First-principles data

an O vacancy with added 2 H near the interface of SiO2 on Si(001) (model 3), 0.4 Å into the amorphous SiO2 from interface 1
functional: HSE06
remark: one site in one model; not checked against measurements
E_bind(2 H) referenced to free atoms, positive for binding, q = +2 for both initial and final states: 6.16 eV
E_bind(2 H) referenced to free atoms, positive for binding, q = 0 for both initial and final states: 4.95 eV
binding energy of 2 H atoms with respect to free atoms, positive for bound, Fermi level at the Si valence-band edge: 4.95 eV
E_bind (positive = bound) referenced to 2 H atoms in vacuum, EF = (E_VBM + E_CBM)/2 of Si: 4.95 eV
binding energy w.r.t. 2 gas-phase H atoms (positive when bound), Fermi level at the conduction band edge of Si: 4.95 eV

an O vacancy with added 2 H near the interface of amorphous HfO2 on amorphous SiO2 (model 2), 0.3 Å into the amorphous HfO2 from interface 1
functional: HISS
remark: one site in one model; a lower structure may be missing; the passivant doesn't stay bonded at the defect; includes a wider rearrangement of the stack; an unsure charge correction; not checked against measurements
E_bind(2 H) referenced to free atoms, positive for binding, at EF = EV of a-HfO2: 11.33 eV
binding energy of 2 H relative to free atoms (positive = bound), with the Fermi level at midgap of amorphous HfO2: 4.97 eV